formula	system	method	remark	result
shorted parallel-plate capacitor made of (0001)-oriented WZ Al0.86B0.14N and (111)-oriented, niobium-terminated NbN electrodes	8 cation monolayers, zigzag cation ordering, rock-salt NbN electrodes strained to the film's in-plane lattice, single-domain, planes counted in the direction of P	r2SCAN+rVV10	not checked against measurements; an electrode reconstructed; an interface reacted	polar cation–anion off-centring along the film normal in cation layer 7 0.56 angstrom; polar cation–anion off-centring along the film normal in cation layer 8 0.49 angstrom
(0001)-oriented wurtzite-type Al0.67Sc0.33N between Ru(0001) electrodes at zero bias	8 cation planes thick, ordered alloy with zigzag chains of the rarer cation, hcp Ru strained to fit the film, abrupt single-domain model, polarized from bottom to top, with one N moved from the film's outermost layer into the electrode at the top interface, one per 83 Å², neutral cell, planes counted from the interface that the polarization points away from	r2SCAN+rVV10	not checked against measurements	polar cation–anion off-centring along the film normal in cation layer 7 0.49 angstrom; polar cation–anion off-centring along the film normal in cation layer 8 0.67 angstrom
wurtzite AlN(0001) capacitor with short-circuited W(110) electrodes	8 cation planes thick, bcc W strained to fit the film, abrupt single-domain model, polarized from bottom to top, with one N vacancy in the outermost layer at the top interface, one per 42 Å², neutral cell, planes counted from the interface that the polarization points away from	r2SCAN+rVV10	not checked against measurements	polar cation–anion off-centring along the film normal in cation layer 7 0.60 angstrom
wurtzite AlN(0001) capacitor with short-circuited Pt(111) electrodes	8 cation planes thick, fcc Pt strained to fit the film, abrupt single-domain model, with 2/3 N added for each outermost cation at its top interface, polarized away from the top interface, planes counted from the interface that the polarization points away from	r2SCAN+rVV10	not checked against measurements; an electrode reconstructed	polar cation–anion off-centring along the film normal in cation layer 7 0.58 angstrom; polar cation–anion off-centring along the film normal in cation layer 8 0.63 angstrom
shorted parallel-plate capacitor made of (0001)-oriented WZ GaN and (111)-oriented, nitrogen-terminated VN electrodes	single-domain slab with 8 cation planes, rock-salt-structured VN strained to match it, abrupt contacts, planes indexed in the direction of the polarization	r2SCAN+rVV10	not checked against measurements; an electrode reconstructed	polar cation–anion off-centring along the film normal in cation layer 7 0.64 angstrom; polar cation–anion off-centring along the film normal in cation layer 8 0.66 angstrom
a shorted capacitor of wurtzite Al0.67Sc0.33N (0001) between Ti-ended TiN(111) electrodes	8 cation planes thick, ordered alloy with zigzag chains of the rarer cation, rock-salt TiN strained to fit the film, single domain, with Ga in place of all the outermost cations at its top interface, polarized away from the top interface, planes counted from the interface that the polarization points away from	r2SCAN+rVV10	not checked against measurements; the electrode is strained by up to 5.6%; an interface reacted	polar cation–anion off-centring along the film normal in cation layer 7 0.57 angstrom; polar cation–anion off-centring along the film normal in cation layer 8 0.61 angstrom
w-AlN(0001) parallel-plate capacitor (RuAl(110) plates, shorted, V = 0)	8 cation planes thick, CsCl-type RuAl strained to fit the film, abrupt single-domain model, polarized from bottom to top, with one N vacancy in the outermost layer at the top interface, one per 83 Å², neutral cell, planes counted from the interface that the polarization points away from	r2SCAN+rVV10	not checked against measurements; the electrode is strained by up to 6.2%; an electrode reconstructed	polar cation–anion off-centring along the film normal in cation layer 7 0.57 angstrom; polar cation–anion off-centring along the film normal in cation layer 8 0.72 angstrom
short-circuited TiN(111)/HfO2(001)/TiN(111) capacitor with a polar Pca2_1 film and Ti-terminated electrodes	8 cation planes thick, rock-salt TiN strained to fit the film, abrupt single-domain model, polarization counted from cubic fluorite, with 1 O added for each outermost cation at its top interface, polarized away from the top interface, planes counted from the interface that the polarization points away from	r2SCAN+rVV10	not checked against measurements	polar cation–anion off-centring along the film normal in cation layer 7 0.28 angstrom
wurtzite Al0.67Sc0.33N(0001) capacitor with short-circuited Mo(110) electrodes	8 cation planes thick, ordered alloy with zigzag chains of the rarer cation, bcc Mo strained to fit the film, abrupt single-domain model, with Ru in place of the metal of the electrode's first plane at its top interface, polarized toward the top interface, planes counted from the interface that the polarization points away from	r2SCAN+rVV10	not checked against measurements; an electrode reconstructed	polar cation–anion off-centring along the film normal in cation layer 7 0.51 angstrom; polar cation–anion off-centring along the film normal in cation layer 8 0.54 angstrom